Calculated properties

- Y2HfO5 [Cmcm]: DFT-r2SCAN (remark: no self-trapped carrier was found) self-trapping energy E_ST for electrons 0.00 eV, E_ST (electron localised on a metal or metalloid) 0.00 eV
- MnGa2Se4 (manganese selenogallate) [I-4]: DFT-r2SCAN mass density 4.81 g cm⁻³, E_hull (compound itself excluded from the hull) -16 meV atom⁻¹, cohesive energy 3.51 eV atom⁻¹
- K2NiP2 [Cmcm]: DFT-HSE06 calculated band gap E_g 1.85 eV
- RhBi2 [P21/c]: r²SCAN+rVV10 bulk modulus B_0 98 GPa
- MnIn15Se16S8 [P1]: DFT-HSE06 calculated band gap E_g 0.78 eV
- Ru6Al5Ge [Cmmm]: r²SCAN+rVV10 magnetization M 0.00 Bohr magnetons per atom
- HgTl2O [R3m]: vdW-DF-cx cell volume per atom 23.7 A^3/atom
- Zr3O2 [R-3c]: DFT-r2SCAN bulk modulus B_0 189 GPa
- fcc elemental iron [Fm-3m], (110) surface plane: DFT-r2SCAN surface energy 2.38 J/m² [measured: Fe (γ, Fm-3m): mean surface energy = 2.15 J/m² (high temperature, printed temperature unit doubtful)]
- BaGe2 (barium digermanide) [Pnma]: DFT-r2SCAN shear modulus μ 19 GPa, Young's modulus 48 GPa
- beta-HfNBr [R-3m], (0001) surface: r²SCAN+rVV10 electron affinity χ from a semilocal functional 4.25 eV, ionization energy (IE) calculated with a semilocal XC functional 6.35 eV
- Mg2VN3 [Cmc21]: r²SCAN+rVV10 shear modulus μ 55 GPa, Young's modulus 145 GPa